{"compound": "bare W(110)", "system": "C atom (in C6H18N3Ti; bonded to 3 H and N; one of 6 alike) of the adsorbed product of the step Ti(NMe2)4 → Ti(NMe2)3* + NMe2*, coverage 0.88 per nm²", "method": "PBEsol ΔSCF on r2SCAN+rVV10 geometries", "remark": "its lab check passed, but had no case like this; the product may have lower forms", "C 1s core-level binding energy (CLBE, Fermi-level reference, aligned to one measured peak) [eV]": 285.21}
{"compound": "SiO₂(101) (α-cristobalite, single SiOH: 4.9 nm⁻²)", "system": "C atom (bonded to 3 H and Al; one of 2 alike) of intact adsorbed AlMe2(OiPr), adsorbate coverage of 0.61 per nm²", "method": "HSE06 ΔSCF on r2SCAN+rVV10 geometries", "remark": "its lab check passed, but had no case like this", "C 1s core-electron binding energy (CEBE) from the adsorbate-free substrate's vacuum level on a scale anchored to one measured line [eV]": 288.60}
{"compound": "clean β-Si₃N₄(0001) surface", "system": "C atom (bonded to 3 H and C; C-C 1.52 Å) of intact adsorbed acetylacetone (enol), adsorbate coverage of 0.67 per nm²", "method": "r2SCAN ΔSCF on r2SCAN+rVV10 geometries", "remark": "its lab check passed, but had no case like this; the surface is metastable, as it has a lower form; at best metastable, as a reacted form is lower", "C 1s core-electron binding energy (CEBE) from the adsorbate-free substrate's vacuum level on a scale anchored to one measured line [eV]": 290.74}
{"compound": "Ru(0001) with a quarter monolayer of atomic oxygen adsorbed at hcp hollows in a (2×2) arrangement", "system": "C atom (bonded to 2 C, and to 2 Ru of the surface; one of 2 alike) of intact adsorbed 3-hexyne, adsorbate coverage of 0.99 per nm²", "method": "RPBE ΔSCF on r2SCAN+rVV10 geometries", "remark": "its lab check passed, but had no case like this", "C 1s core-level binding energy (CLBE, Fermi-level reference, aligned to one measured peak) [eV]": 283.61}
{"compound": "bare Rh(111) surface", "system": "C atom (bonded to 3 H and N; one of 8 alike) of intact adsorbed Zr(NMe2)4, adsorbate coverage of 1.01 per nm²", "method": "PBEsol ΔSCF on r2SCAN+rVV10 geometries", "remark": "its lab check passed, but had no case like this", "C 1s core-level binding energy (CLBE, Fermi-level reference, aligned to one measured peak) [eV]": 285.25}
{"compound": "bare Mo(110) surface", "system": "C atom (bonded to H and 2 C, and to Mo of the surface; one of 2 alike) of intact adsorbed RuCp2, adsorbate coverage of 0.89 per nm²", "method": "PBEsol ΔSCF on r2SCAN+rVV10 geometries", "remark": "its lab check passed, but had no case like this; partly dissociated, with a bond stretched by over 18%", "C 1s core-level binding energy (CLBE, Fermi-level reference, aligned to one measured peak) [eV]": 283.96}
{"compound": "pristine p(2×2)-reconstructed Si(100) with buckled dimers", "system": "C atom (in C3H8N; bonded to 3 H and C) of the adsorbed product of the step Hf(NEtMe)4 → Hf(NEtMe)3* + NEtMe*, adsorbate coverage of 0.85 per nm²", "method": "r2SCAN ΔSCF on r2SCAN+rVV10 geometries", "remark": "its lab check passed, but had no case like this; the product may have lower forms", "C 1s core-electron binding energy (CEBE) from the adsorbate-free substrate's vacuum level on a scale anchored to one measured line [eV]": 289.88}
{"compound": "clean m-ZrO₂(1̄11)", "system": "C atom (bonded to H, O and 2 C) of intact adsorbed iPrOH, adsorbate coverage of 0.75 per nm²", "method": "HSE06 ΔSCF on r2SCAN+rVV10 geometries", "remark": "its lab check passed, but had no case like this", "C 1s core-electron binding energy (CEBE) from the adsorbate-free substrate's vacuum level on a scale anchored to one measured line [eV]": 291.88}
{"compound": "non-crystalline HfO₂ carrying 6.7 OH per nm² of surface", "system": "C atom (bonded to H, O and 2 C) of intact adsorbed AlMe2(OiPr), adsorbate coverage of 0.84 per nm²", "method": "r2SCAN ΔSCF on r2SCAN+rVV10 geometries", "remark": "its lab check passed, but had no case like this; one small patch, and a learned potential made the glass", "C 1s core-electron binding energy (CEBE) from the adsorbate-free substrate's vacuum level on a scale anchored to one measured line [eV]": 290.79}
{"compound": "pristine (0001) facet of α-phase Al₂O₃", "system": "C atom (bonded to H and 2 C; C-C 1.40 to 1.41 Å; one of 2 alike) of intact adsorbed ZrCp(NMe2)3, adsorbate coverage of 0.73 per nm²", "method": "HSE06 ΔSCF on r2SCAN+rVV10 geometries", "remark": "its lab check passed, but had no case like this; partly dissociated, with a bond stretched by over 18%; at best metastable, as a reacted form is lower", "C 1s core-electron binding energy (CEBE) from the adsorbate-free substrate's vacuum level on a scale anchored to one measured line [eV]": 289.56}
{"compound": "clean AlN(101̄0) slab", "system": "C atom (bonded to 2 H, C and S) of intact adsorbed EtSH, adsorbate coverage of 1.08 per nm²", "method": "HSE06 ΔSCF on r2SCAN+rVV10 geometries", "remark": "its lab check passed, but had no case like this; at best metastable, as a reacted form is lower", "C 1s core-electron binding energy (CEBE) from the adsorbate-free substrate's vacuum level on a scale anchored to one measured line [eV]": 291.09}
{"compound": "gaseous tetramethoxygermane (Ge(OMe)4)", "system": "C atom (bonded to 3 H and O; one of 4 alike), isolated, in vacuum", "method": "RPBE ΔSCF on r2SCAN+rVV10 geometries", "C 1s binding energy (referenced to the vacuum level, calibrated to one measured line) [eV]": 292.05, "C 1s CLS relative to C coordinated to 4 H in an isolated CH₄ molecule [eV]": 1.21}
{"compound": "hydroxylated wurtzite ZnO(0001) (5.6 bridging OH/nm²)", "system": "C atom (in C2H6GaO; bonded to 3 H and C) of the adsorbed product of the step O-GaEt2* + H2O → O-GaEt(OH)* + C2H6 (earlier: GaEt3 binds at O-H and loses Et as C2H6), adsorbate coverage of 0.92 per nm²", "method": "PBEsol ΔSCF on r2SCAN+rVV10 geometries", "remark": "its lab check passed, but had no case like this; the slab has an unscreened polarization field; the slab's own field lowers the top's lines by roughly 0.2 eV against the substrate's; the product may have lower forms", "C 1s core-electron binding energy (CEBE) from the adsorbate-free substrate's vacuum level on a scale anchored to one measured line [eV]": 288.54}
{"compound": "gaseous tetraisopropoxozirconium (Zr(OiPr)4)", "system": "C atom (bonded to 3 H and C; one of 8 alike), isolated, in vacuum", "method": "RPBE ΔSCF on r2SCAN+rVV10 geometries", "remark": "its lab check passed, but lacked some of these elements", "C 1s binding energy (referenced to the vacuum level, calibrated to one measured line) [eV]": 290.11, "C 1s CLS relative to C coordinated to 4 H in an isolated CH₄ molecule [eV]": -0.73}
{"compound": "bare Ir(111)", "system": "C atom (in CO; bonded to O, and to Ir of the surface; one of 2 alike) of the adsorbed product of the step W(CO)5* → W(CO)4* + CO* (earlier: W(CO)6 dissociates at its bond to CO), coverage 0.98 per nm²", "method": "RPBE ΔSCF on r2SCAN+rVV10 geometries", "remark": "its lab check passed, but had no case like this; the product may have lower forms", "C 1s core-level binding energy (CLBE, Fermi-level reference, aligned to one measured peak) [eV]": 285.95}
{"compound": "clean NiAl(110) slab", "system": "C atom (bonded to H and 2 C; one of 5 alike) of intact adsorbed aniline, adsorbate coverage of 1.08 per nm²", "method": "RPBE ΔSCF on r2SCAN+rVV10 geometries", "remark": "its lab check passed, but had no case like this", "C 1s core-level binding energy (CLBE, Fermi-level reference, aligned to one measured peak) [eV]": 284.62}